DFT results

* TlIBr (I4/mmm), carriers: electrons: HSE06 with spin-orbit coupling where it matters, at 300 K HSE06 electron DOS mass 0.87 m0
* Cs5BiO (Immm): HSE06 with spin-orbit coupling where it matters, at 300 K HSE06 electron DOS mass 0.19 m0
* In3SnI5 (indium tin iodide) (P212121): HSE06 with spin-orbit coupling where it matters, at 300 K HSE06 electron DOS mass 1.72 m0
* FeBrCl (Cmc21), carriers: electrons: HSE06 with spin-orbit coupling where it matters, at 300 K (remark: without spin-orbit coupling) HSE06 electron DOS mass 2.89 m0
* chalcopyrite MgSnAs2 (I-42d): HSE06 with spin-orbit coupling where it matters, at 300 K HSE06 electron DOS mass 0.10 m0
* chalcopyrite AgInS2 (I-42d): HSE06 with spin-orbit coupling where it matters, at 300 K HSE06 electron DOS mass 0.17 m0
* Ba3Ti3O6(BO3)2 (P-62m), carriers: electrons: HSE06 with spin-orbit coupling where it matters, at 300 K HSE06 electron DOS mass 1.38 m0
* ZnAuGaS3 (Cm): HSE06 with spin-orbit coupling where it matters, at 300 K HSE06 electron DOS mass 0.17 m0
* Mg3MoN4 (magnesium molybdenum nitride) (Pmn21): HSE06 with spin-orbit coupling where it matters, at 300 K HSE06 electron DOS mass 5.34 m0
* Ba2Sc2O5 (Pbam): HSE06 with spin-orbit coupling where it matters, at 300 K HSE06 electron DOS mass 1.09 m0
* 3R-copper gallium oxide: HSE06 HSE06 electron DOS mass 0.47 m0, electron complexity factor (HSE06) 1, minimum eigenvalue of the electron effective mass tensor at the HSE06 level 0.39 m0, HSE06 conduction-band effective mass in the heavy-mass direction 0.54 m0, assured Fermi surface complexity factor for electrons from HSE06 1, assured conduction-band density of states effective mass at the HSE06 level 0.47 m0
* half-Heusler TiPtGe: HSE06 with spin-orbit coupling where it matters, at 300 K HSE06 electron DOS mass 3.03 m0